First-principles data

Compound, Symmetry, Method, Arithmetic mean of the Voigt and Reuss shear moduli [GPa], Hill-averaged Young's modulus [GPa], Elastic constant C11 [GPa], Elastic constant C12 [GPa], Elastic constant C13 [GPa], Elastic constant C33 [GPa]
Zn5S4Te, R3m, PET-MAD-S 1.6 (machine-learned potential), 31.93, 82.73, 116.1, 45.22, 39.07, 127.8